Computed values

| crystal | symmetry | system | theory | result |
|---|---|---|---|---|
| AgCuZnSnTe4 | I-4, #82 | - | r2SCAN | compression modulus 47 GPa |
| Cs2Ag2ZrTe4 | C222 | - | HSE06 | calculated Eg (direct) 2.32 eV; calculated band gap in the presence of spin-orbit coupling 1.95 eV |
| K3PdHg2 | Pnma, #62 | - | r2SCAN | formation energy from the elements -0.21 eV/atom |
| ZrVMo | Imma, #74 | - | r2SCAN | D_calc 7.59 g/cm^3; E_compound − E_competing phases -8 meV/atom; crystal binding energy relative to isolated atoms 5.43 eV/atom; DOS at the Fermi level 0.96 per eV per atom |
| Co13Ga3 | Amm2 | - | r2SCAN | formation energy from the elements -0.02 eV/atom |
| AgCdInPo3 | C222_1, #20 | elements: metals | r²SCAN+rVV10 | lowest energy change on exchanging the positions of two dissimilar atoms 0.13 eV |
| ZnIn2SnP4 | I-42m | Fe on Sn's site | the study of a defect (r²SCAN, along one configuration coordinate) | defect luminescence FWHM at 300 K 0.18 eV |
| K3DyAs2S8 | C2/c, #15 | interstitial Be | the study of a defect (r²SCAN+rVV10, against HSE06's band edges) | defect formation enthalpy at mid-gap EF under the growth conditions most favourable to the defect 2.45 eV; ΔEf of the interstitial (EF at mid-gap, μ of the pure element) 0.00 eV |
| Y3MgZn4 | R-3m, #166 | - | r2SCAN | mean atomic volume 21.4 Å³/atom |
| Mg4Ga2N | I4_1/amd, #141 | - | r2SCAN | compression modulus 74 GPa |
| IrGa3 | P42/n | (201) surface | r2SCAN | E_vac − EF 4.32 eV |
| CsHg4Ga5Se12(1-10) slab | P1, #1 | - | r²SCAN+rVV10 | γ_surf 0.43 J/m2 |
| Gd2O2Te | I4/mmm, #139 | face: (0 0 1) | r2SCAN | proportion of the equilibrium crystal habit covered by {001} faces 11 % |
| VRu2Be | Fm-3m, #225 | - | r2SCAN | magnetic moment 0.00 μ_B/atom |
| CsBaAsS4 | Pnma | - | r2SCAN | rigidity modulus 9 GPa; tensile modulus 22 GPa |
| GaRhF6 | R-3, #148 | - | Slack's formula on r²SCAN's elastic constants | lattice thermal conductivity at 300 K from the Slack model 9.3 W m⁻¹ K⁻¹ |